Computed values

Task: estimate the DFT-r2SCAN result for RbLuZnSe₃ (Cmcm).
Answer: ε_elec from r2SCAN 5.09

Task: estimate the DFT-r2SCAN result for ZnInGaTe4 (I-4).
Answer: ε_elec from r2SCAN 9.03

Task: estimate the DFT-r2SCAN result for Ba₃MoO₆ (Fm3̄m).
Answer: ε_elec from r2SCAN 4.43

Task: estimate the DFT-r2SCAN result for BaZnO₂ (barium zinc oxide) (P3₁21).
Answer: ε_elec from r2SCAN 3.87